1. lanthanum and niobium co-doped HfO₂, antipolar orthorhombic phase (Pbca), at 3.12% and 3.12% of cation sites, respectively, fully relaxed, single Hf₃₀LaNbO₆₄ SQS: HSE06 on r2SCAN+rVV10 geometries (remark: not checked against measurements) computed bandgap (counting any defect levels) 4.63 eV
2. gadolinium and niobium co-doped HfO₂, antipolar orthorhombic phase (Pbca), at 6.25% and 6.25% of cation sites, respectively, fully relaxed, single Hf₂₈Gd₂Nb₂O₆₄ SQS: r2SCAN (remark: not checked against measurements; 4f levels left out) computed bandgap (counting any defect levels) 3.56 eV
3. tetragonal (P42/nmc) Hf₀.₅Zr₀.₅O₂ doped with 6.25 at.% Ti (cation basis), in-plane lattice fixed to the polar phase's (001) plane at -2% biaxial strain, most stable orientation of this phase, one Hf₁₅Zr₁₅Ti₂O₆₄ special quasirandom structure: HSE06 on r2SCAN+rVV10 geometries (remark: not checked against measurements) computed bandgap (counting any defect levels) 5.11 eV
4. wurtzite GaN with Ca on 25% of the cation sites and Ta on 12.5% of the cation sites, stress-free, one quasi-random Ga30Ca12Ta6N48 cell: r2SCAN+rVV10 (remark: the same calculation in HSE06 missed its lab check) computed bandgap (counting any defect levels) 1.51 eV
5. antipolar orthorhombic (Pbca) Hf0.5Zr0.5O2 with Ge on 6.25% of the cation sites, clamped to the polar phase's (111) plane at -3% biaxial strain, in its own lowest orientation, one quasi-random Hf15Zr15Ge2O64 cell: LDA (remark: not checked against measurements) computed bandgap (counting any defect levels) 3.54 eV
6. Pca2₁ ZrO₂ with In on 6.25% and Ta on 6.25% of the cation sites, stress-free, one SQS (Zr₂₈In₂Ta₂O₆₄), homogeneous switching, polar layers become spacers and spacers become polar: HSE06 on r2SCAN+rVV10 geometries (remark: another path to the same state is lower) computed bandgap (at the transition state) 5.79 eV
7. polar orthorhombic (Pca21) ZrO2 with Gd on 6.25% of the cation sites and F on 3.12% of the anion sites, stress-free, one quasi-random Zr30Gd2O62F2 cell: HSE06 (remark: not checked against measurements; 4f levels left out) computed bandgap (counting any defect levels) 5.58 eV
8. ZrO₂:Ce (Pca2₁, Ce on 6.25% of cation sites), (111) thin film under -1% biaxial strain, one quasirandom Zr₃₀Ce₂O₆₄ supercell: r2SCAN+rVV10 (remark: not checked against measurements) computed bandgap (counting any defect levels) 2.40 eV
9. cation-anion co-doped m-Hf₀.₅Zr₀.₅O₂ (P21/c), La on 6.25% of cation sites, F on 3.12% of anion sites, fully relaxed, single Hf₁₅Zr₁₅La₂O₆₂F₂ SQS: HSE06 (remark: not checked against measurements) computed bandgap (counting any defect levels) 5.59 eV
10. wurtzite AlN with Cr on 4.17% of the cation sites, stress-free, one quasi-random Al46Cr2N48 cell: HSE06 on r2SCAN+rVV10 geometries (remark: this method missed its lab check) computed bandgap (counting any defect levels) 2.40 eV
11. vacancy-compensated Yb-doped Pca2₁ Hf₀.₅Zr₀.₅O₂, Yb on 12.5% of cation sites and vacancies on 3.12% of O sites, fully relaxed, single Hf₁₄Zr₁₄Yb₄O₆₂ SQS: LDA (remark: not checked against measurements; 4f levels left out) computed bandgap (counting any defect levels) 3.75 eV
12. HfO₂:Si (Pca2₁, Si on 6.25% of cation sites), (111) thin film under 0% biaxial strain, one quasirandom Hf₃₀Si₂O₆₄ supercell: LDA (remark: not checked against measurements) computed bandgap (counting any defect levels) 4.31 eV